a mean-field microkinetic model on r²SCAN+rVV10//rev-vdW-DF2 (worse than guessing on published processes) gives thermal ALD of NiSi from sequential Ni(PF3)4 and then SiH2Cl2 pulses on mixed Ni/Si-terminated NiSi(010) (b < a < c axis setting) (doses: 10 Pa for 2 s then 100 Pa for 10 s, with 5 s purges) (remark: this model missed its lab check; no growth of NiSi; that may be false, as this functional puts deposition too far uphill) a net Ni GPC at 400 °C of 0.00 atoms/nm² and a net Si GPC at 400 °C of 0.00 atoms/nm².

a mean-field microkinetic model on optB88-vdW//rev-vdW-DF2 (worse than guessing on published processes) predicts that thermal ALD of Ni on Ni(111) with an Ni(iPr-dad)2 half-cycle followed by a N2O half-cycle (doses: 10 Pa for 2 s then 100 Pa for 10 s, with 5 s purges, iPr-dad: 1,4-diisopropyl-1,4-diazabutadiene) (remark: this model missed its lab check; the model has no sink for the precursor's carbon, so any that stays limits growth; self-limited growth) has a net Ni GPC at 300 °C of 1.2 atoms/nm² and a net Ni GPC at 400 °C of 1.5 atoms/nm².